Computed values

| Crystal | Space group | Method | Relative energy of the fluorite structure [meV/atom] |
|---|---|---|---|
| SrBr2 | No. 136 | r2SCAN meta-GGA | -18 |